DFT results

| formula | functional | remark | result |
|---|---|---|---|
| Fe on Mo's site beside O on S's site in free-standing monolayer 2H-MoS2 | rev-vdW-DF2 | not checked against measurements | formation energy when neutral (from bcc Fe, O2 gas, bcc Mo and α-S) 1.87 eV |
| freestanding monolayer β-antimonene with one adsorbed Ni atom | hybrid DFT (HSE06) | a hybrid suits the metal reservoir poorly; not checked against measurements | formation energy when neutral (from fcc Ni) 0.73 eV |
| free-standing 2H-WS$_2$ monolayer with an adsorbed Zn atom | hybrid DFT (HSE06) | not checked against measurements | formation energy when neutral (from hcp Zn) 1.16 eV |
| C on Se's site beside a vacancy of Se in the same plane in free-standing monolayer 2H-MoSe2 | rev-vdW-DF2 | not checked against measurements | formation energy when neutral (from graphite and solid Se) 5.78 eV |
| freestanding 2H-phase WSe$_2$ monolayer with one Se atom replaced by Cl under 2% in-plane biaxial compression | hybrid DFT (HSE06) | not checked against measurements | formation energy when neutral (from Cl2 gas and solid Se) 1.46 eV |
| substitutional Bi on the B site next to V_N in suspended monolayer h-BN | hybrid DFT (HSE06) | depends on the cell's size; not checked against measurements | formation energy when neutral (from solid Bi, α-B and N2 gas) 9.77 eV |
| isolated Al adatom on an unsupported 1T-SnS$_2$ monolayer | hybrid DFT (HSE06) | depends on the cell's size; the adatom has sunk in, nearly as a split interstitial; the same atoms are lower as another defect; not checked against measurements | formation energy when neutral (from fcc Al) 0.17 eV |
| H_int inside the layer in free-standing GaSe monolayer | rev-vdW-DF2 | its spin or shape changed in this method; not checked against measurements | formation energy when neutral (from H2 gas) 1.55 eV |